First-principles data

Within harmonic transition-state theory on r2SCAN+rVV10//rev-vdW-DF2, the reaction MoCp2* → Mo(cyclo[CCHCHCHCH])(Cp)* + H* on Mo/Si-terminated tetragonal MoSi2(110) (remark: the same calculation in rev-vdW-DF2 missed its lab check on barriers) is found to have a log10 of the forward rate constant in s⁻¹ (200 °C) of 9.8, a log10 of the forward rate constant in s⁻¹ (300 °C) of 10.4 and a log10 of the forward rate constant in s⁻¹ (400 °C) of 10.8.
the second activated complex formed as F⁻ breaks the Si–O bond of Si(OH)$_{2}$F-OSi(OH)$_{3}$ (a cluster mimicking SiO$_{2}$) in aqueous solution (2 further explicit waters, etchant at 1 mol/L, associative path; at this point: Si-O breaks) was studied in ωB97M-V/SMD//B3LYP-D4, where its Si-O Wiberg bond order (bond to the leaving group) equals 0.14, its intrinsic atomic orbital charge on the central Si equals 2.02 e and its intrinsic atomic orbital charge on the leaving O equals -1.07 e.
an adsorbed 2-atom Sb cluster on the bare NiSi(010) surface, indexed in Pnma with the shortest axis as b (lowest-energy structure found, surface reactions included) was studied in RPBE (remark: the same calculation in r2SCAN+rVV10 missed its lab check; may include a change of the surface itself; it reacts with the surface, and a lower structure may well be missing; the thin slab distorts; the surface is metastable, as it has a lower form), where its binding energy per atom against isolated adatoms (positive if bound) equals 0.01 eV.
BaO in the rock-salt structure with Ca occupying 2 of the 16 Ba sites in the cell (one quasi-random cell, stress-free, space group Fmm2, pseudocubic axes a ≤ b ≤ c) was studied in GGA-PBEsol (remark: not checked against measurements; functionals disagree on whether it's polar; includes local shifts around the defects), where its mean polar displacement of Ba along a equals 0.000 Å, its mean polar displacement of Ba along b equals 0.000 Å and its mean polar displacement of Ba along c equals 0.119 Å.
Within GGA-PBEsol, the band of the Mo-O stretch of O bonded to Mo and Zr (the higher in wavenumber of 2 such; one mode per cell) at the reacting site after the step MoO2Cl2 → MoO2Cl* + Cl* on bare monoclinic ZrO2(-111) (1.3 nm² cell) (remark: the product may have lower forms) is found to have a mean length of the stretching bonds of 1.727 Å.
the reaction Ni(CH2CHCH2)(Cp)* → Ni(CH2CHCH2)* + (Cp)* on Ni-terminated δ-Ni2Si(100) (axes b < a < c) precovered with 22.9 Ni per nm² (periodic surface cell of 1.05 square nanometres) was studied in RPBE//rev-vdW-DF2 (remark: an adsorbate's ring lies on the surface, and has nearly left its metal; an adsorbed state may be short-lived; the program warned about an electronic state), where its activation barrier from the adsorbed reactant equals 0.22 eV.
Within r2SCAN on PBEsol geometries, randomly distributed substitutional P on Al sites in nickel monoaluminide [Pm$\bar{3}$m] (Al-site fraction 6%, overall site fraction 2.8/100) is found to have a density of states at the Fermi level of 0.37 states/(eV atom).
Within PBE0-D3(BJ)//ωB97X-D3(BJ), the gas-phase formation of Ta(OH)$_{3}$I$_{2}$ and HI from Ta(OH)$_{2}$I$_{3}$ and H$_{2}$O by protonolysis (remark: the same calculation in ωB97M-V missed its lab check on activation energies) is found to have a transition-state enthalpy at 298 K (relative to the separated reactants, singlet path, step 2 of 2) of -27.0 kJ/mol.